The band of the C-C stretch of CH bonded to two C and Ru (mixed with the bend of CH bonded to two C and Ru; the higher in wavenumber of 2 such; 2 modes per cell) at the reacting site before the step O-Ru(C5H5)* + HCOOH → O-Ru(O2CH)* + CpH (earlier: RuCp2 binds at O-H and loses Cp as CpH) on hydroxylated α-cristobalite SiO₂(101) (single silanols, 4.9 OH/nm²) (simulation cell of 1.6 nm²) was studied in r2SCAN+rVV10 (remark: not checked against measurements), where its infrared intensity per cell for polarization perpendicular to the surface equals 0.6 km/mol. Within rev-vdW-DF2, the band of the wag of AsH2 bonded to Si (one mode per cell) at the reacting site after the step AsH3(g) → AsH2* + H* (at neighbouring atoms of two dimers in one row (bare Si and bare Ge)) on clean Si(001)-2×1 (2.4 nm² cell) (remark: not checked against measurements; the product may have lower forms) is found to have an infrared intensity per cell for polarization perpendicular to the surface of 5.0 km/mol. The band of the Ti-O stretch of OH bonded to Ga and Ti (mixed with the Ga-O stretch of O bonded to Ga and Ti; one mode per cell) at the reacting site after the step O-H* + TiCl4 → O-TiCl3* + HCl on OH-terminated amorphous InGaZnO₄ (6.9 OH nm⁻²) (simulation cell of 1.2 nm²) was studied in PBEsol (remark: not checked against measurements; one small patch, and a learned potential made the glass; the product may have lower forms; rough, from few k-points), where its I_IR per cell (in-plane, x + y) equals 150 km/mol.